Computed values

## In₆TeSe₃S₄ (P1)
DFT-r2SCAN results
avg. distance from Te to its 4 NNs: 2.922 Å

## CdHgZn₂Te₃Se (Pm)
DFT-PBEsol results
avg. distance from Te to its 4 NNs: 2.708 Å
avg. distance from Se to its 4 NNs: 2.603 Å

## BeZn₂Te₂Se (Cm)
DFT-HSE06 results
avg. distance from Te to its 4 NNs: 2.573 Å
avg. distance from Se to its 4 NNs: 2.447 Å

## Zn₇S₃TeSe₃ (Cm)
DFT-r2SCAN results
avg. distance from Te to its 4 NNs: 2.588 Å
avg. distance from Se to its 4 NNs: 2.446 Å

## MgCd₂ZnTe₃S (Cm)
DFT-HSE06 results
avg. distance from Te to its 4 NNs: 2.770 Å
avg. distance from S to its 4 NNs: 2.535 Å

## Ni₅AsTeSe (Cmcm)
r2SCAN+D3(BJ) results
remark: doubtful: two programs disagree under rev-vdW-DF2
avg. distance from Te to its 4 NNs: 2.479 Å

## Rh₂As₂TeSe (P2₁)
DFT-HSE06 results
avg. distance from Te to its 4 NNs: 2.577 Å
avg. distance from Se to its 4 NNs: 2.525 Å

## In6Te3SeS4 (P1)
DFT-r2SCAN results
avg. distance from Te to its 4 NNs: 2.946 Å

## Hg₈Zn₄Se₆TeS₅ (Cm)
DFT-r2SCAN results
avg. distance from Te to its 4 NNs: 2.781 Å
avg. distance from S to its 4 NNs: 2.542 Å

## Cu₄Al₄S₄TeSe₃ (Pm)
DFT-HSE06 results
avg. distance from Te to its 4 NNs: 2.499 Å
avg. distance from Se to its 4 NNs: 2.466 Å

## Ir₂Bi₂TeS (P2₁)
DFT-HSE06 results
avg. distance from Te to its 4 NNs: 2.666 Å
avg. distance from S to its 4 NNs: 2.563 Å

## Cu2Al2S2TeSe (Pm)
DFT-HSE06 results
avg. distance from Te to its 4 NNs: 2.582 Å
avg. distance from Se to its 4 NNs: 2.446 Å